formula & space group & system & functional & remark & result \\
\hline
SnSSe & - & neutral point defect V$_{\mathrm{Sn}}$ (next to 4 S and 2 Se) in a sheet, supercell of 27 atoms & HSE06 & - & calculated largest spacing between adjacent energy levels near the Fermi level 2.211 eV; calculated highest occupied to lowest unoccupied eigenvalue gap 2.211 eV \\
ordered TaW$_{0.5}$Mo$_{0.5}$P$_{2}$ & Cm & point defect As$_{\mathrm{P}}$ (next to 2 Mo and 4 Ta), As doping level: 12.5% & PBEsol & - & N(E) within ~0.4 eV of E$_{F}$ 0.404 states/eV per atom \\
NbP & I4$_{1}$md & (110) surface plane, slab thickness = 7.1 Å & PBE & - & average nearest-neighbor distance 2.467 Å; film thickness t from the outermost nuclear positions 6.030 Å; shortest interatomic distance d$_{min}$ 2.392 Å \\
PtS2 & - & Al substituting for Pt in a sheet, 8.33% Al & PBEsol & doubtful & net spin magnetic moment per cell 0.944 μ_B \\
LaSiGeTaO8 & I-4m2 & (100) surface, 6.9 Å film & PBE & - & valence band maximum below the vacuum level 7.02 eV \\
Sn$_{2}$GeCSi$_{8}$ & Cm & - & r2SCAN & - & average volume per atom 21.8 A^3/atom \\
ZrSi$_{7}$C$_{8}$ & P3m1 & - & PET-OMat-S (machine-learned potential) & - & average volume per atom 11.2 A^3/atom \\
ordered W$_{0.25}$Mo$_{0.75}$STe & Pm & neutral point defect V$_{\mathrm{Mo}}$ (site 2 of 3), supercell of 24 atoms & rev-vdW-DF2 & doubtful & net spin magnetic moment per cell 0.435 μ_B; maximum atom-resolved spin moment 0.196 μ_B \\
TaHf$_{2}$Se$_{6}$ & P$\bar{3}$m1 & point defect Cl$_{\mathrm{Se}}$ (site 2 of 3), on 1 of 24 sublattice sites & PBE & - & N(E) within ~0.4 eV of E$_{F}$ 0.247 states/eV per atom \\
Sc$_{2}$O$_{2}$Se & I4/mmm & - & PBE & - & elastic stiffness c44 2.68 GPa; Poisson's ratio (Voigt–Reuss–Hill average) 0.369 \\
Cu4Al & R-3m & (10-11) surface, 9.0 Å film & r2SCAN & doubtful: it includes the strain energy of another functional's geometry & surface energy γ 1.36 J m-2 \\
ordered GaP$_{0.5}$As$_{0.5}$ & Pmn2$_{1}$ & (100) surface plane, slab thickness = 5.9 Å & PBE+D3(BJ) & - & valence band maximum below the vacuum level 5.40 eV \\
HfMoS$_{4}$ & P$\bar{6}$m2 & - & LDA (VWN) & - & N(E) within ~0.4 eV of E$_{F}$ 0.169 states/eV per atom \\
NiLuP & F$\bar{4}$3m & neutral point defect V$_{\mathrm{P}}$, supercell of 24 atoms & PBEsol & - & calculated highest occupied to lowest unoccupied eigenvalue gap 0.000 eV \\
ordered Hf$_{1.5}$Zr$_{0.5}$CSi & Pm & - & r²SCAN+D3(BJ) & doubtful: it includes the strain energy of another functional's geometry & formation energy referenced to the Pmc21 phases of Zr$_{2}$CSi and Hf$_{2}$CSi -0.213 meV/atom \\
Cu$_{2}$SrSb$_{2}$ & P4/nmm & - & PET-OMAD-S (machine-learned potential) & - & average volume per atom 21.7 A^3/atom \\